mBEEF gives Pb_W in WAl5 (P6322) (1 out of 8) an electronic DOS in a window of about ±0.4 eV centered on the Fermi energy of 0.294 states/eV per atom.
PET-MAD-S 1.6 (machine-learned potential) predicts that SrCu3Si2 (P63/mmc) (remark: without LO-TO splitting) has a highest optical phonon frequency at Γ of 317 cm⁻¹.
r²SCAN predicts that the (10-10) SrRh2Zn surface (R-3m) (thickness t = 7.6 Å) has a surface energy of 1.42 J/m2.
HSE03+SOC predicts that the (010) surface of CsLiPbSe2 (C2/m) (9.0 Å film) (remark: doubtful: it includes the strain energy of another functional's geometry) has a surface energy of 0.18 J/m2.
MACE-MPA-0 (machine-learned potential) gives the (100) Np2Pt2In surface (P4/mbm) (thickness t = 3.8 Å) (remark: not the ground state) a surface energy of 1.22 J/m2.
HSE06 gives neutral H_i in Hf4ZnN2 (P21/m) (supercell size: 28 atoms, reference: pure elements) (remark: doubtful: it includes the strain energy of another functional's geometry) a formation energy E_f of -0.54 eV.
HSE06 predicts that IrBi2O6 (Pc) has a formation energy per atom of -0.76 eV/atom.
r2SCAN+D3(BJ) predicts that NbSeSI2 (P-1) has a computed band gap of 1.49 eV.
r²SCAN predicts that the (001) Tl2CO3 surface (C2/m) (thickness t = 19.2 Å) has an electron affinity (EA) of 2.63 eV.
r²SCAN predicts that the (110) RuRhCo surface (I4mm) (thickness t = 9.3 Å) (remark: doubtful: it includes the strain energy of another functional's geometry) has a surface energy of 2.62 J/m2.
rVV10 gives Sb_V (site 1 of 2) in TaWV2S8 (Pmm2) (1 out of 4) (remark: doubtful) a net magnetic moment of the simulation cell (spin only) of 1.884 Bohr magnetons.
GAM predicts that the (100) Sr4PbS5 surface (I4/mmm) (thickness t = 4.2 Å) has a computed Eg^dir of 2.301 eV.